Calculated properties

At the HSE06 on r2SCAN geometries level, an O atom (bonded to 1 In and 2 Ga at 1.83 to 2.15 Å) in amorphous InGaZnO4 of low density (4.75 g/cm³) (defect-free, quenched sample 8) (remark: such values missed their lab check; a learned potential made the glass) shows a C_Q(¹⁷O) of 5.04 MHz.